compound, space group, method, result
Zn2PBr, "R3m, rhombohedral", PBE+D3(BJ), volume 23.3 Å³/atom
TaWCN, "Pmm2, orthorhombic", PBE, lattice constant a 2.871 Å; lattice constant b 2.955 Å; lattice constant c 5.099 Å; density 15.01 g/cm³; mean distance to the nearest neighbour 2.205 Å; shortest distance from Ta to its first shell of neighbours 2.245 Å
TiWB3, "Cmcm, orthorhombic", PBEsol, density of states within about 0.2 eV of the Fermi level 0.373 states/eV per atom
TaPO, P21/c, PBEsol, mean distance from the P site to its 4 nearest neighbours 2.536 Å